Simulation summary

Calculations on CdCl2 (cadmium chloride) in P4_2/mnm with PBEsol yield a relative energy E_rel (reference: Pnnm structure) of 2.98 meV/atom.
Calculations on Al2SiO5 in C2/c with PET-OMat-S (machine-learned potential) yield a relative energy E_rel (reference: Pnnm structure) of 101.2 meV/atom.
Calculations on CoTe2 (cobalt telluride) in P-3m1 with LAK (remark: doubtful: it includes the strain energy of another functional's geometry) yield a relative energy E_rel (reference: Pnnm structure) of -61.09 meV/atom.
Calculations on AgAs2 (silver arsenide) in I4/mcm with LDA (remark: doubtful: it includes the strain energy of another functional's geometry) yield a relative energy E_rel (reference: Pnnm structure) of 61.13 meV/atom.